Computed values

| formula | symmetry | case | theory | percentage of magnetic-ion-derived states at the poorer edge of the DMFT gap E_g, reported as 0 if E_g is zero or set by a wide band [%] |
|---|---|---|---|---|
| Ti2Mo3Mn6In | Immm, #71 | double counting: fixed, bands: pbesol, kelvin: 600 | PBEsol+DMFT at 600 K with a fixed double counting | 0.00 |
| ZnCrO3 | P-1, #2 | u: 7.5, double counting: following, kelvin: 600 | PBEsol+DMFT at 600 K with U = 7.5 eV | 0.00 |